Simulation summary

DFT (r2SCAN) run on CoW₂Mo₃Ta₆ (Immm, #71) finished: average nearest-neighbor distance around W (CN = 8) = 2.770 Å
DFT (r2SCAN) run on CoW₃Mo₂Ta₆ (Immm, #71) finished: average nearest-neighbor distance around W (CN = 8) = 2.769 Å